Computed values

[G0W0@ωB97X-D3(BJ)//ωB97X-D3(BJ)] gaseous c-C3H6, name: cyclopropane (remark: not checked against measurements): E_B of occupied level 5 (numbered from the HOMO, degenerate levels grouped) = 20.1 eV, E_B of occupied level 6 (numbered from the HOMO, degenerate levels grouped) = 26.9 eV